Computed values

## ordered AlP<sub>0.5</sub>Sb<sub>0.5</sub> (Cm, #8)
PBE results
mean distance from P to its 4 nearest neighbours: 2.425 Å

## Ga3AlP2As2 (Pm)
PBEsol results
mean distance from P to its 4 nearest neighbours: 2.368 Å

## Al2AsP (P21/m)
PBE results
mean distance from P to its 4 nearest neighbours: 2.401 Å
mean distance from As to its 4 nearest neighbours: 2.466 Å

## Ga<sub>5</sub>AlP<sub>6</sub> (Cm, #8)
PBE results
mean distance from P to its 4 nearest neighbours: 2.384 Å

## Ga<sub>4</sub>PN<sub>3</sub> (Cm, #8)
r2SCAN results
mean distance from P to its 4 nearest neighbours: 2.136 Å
mean distance from N to its 4 nearest neighbours: 1.936 Å

## SiAsPO7 (P21)
PBEsol results
mean distance from P to its 4 nearest neighbours: 1.539 Å
mean distance from As to its 4 nearest neighbours: 1.697 Å

## In2Ga3AlAs3P3 (P1)
PBE results
mean distance from P to its 4 nearest neighbours: 2.461 Å

## B<sub>6</sub>N<sub>3</sub>AsP<sub>2</sub> (Cm, #8)
PBEsol results
mean distance from P to its 4 nearest neighbours: 1.898 Å
mean distance from As to its 4 nearest neighbours: 2.008 Å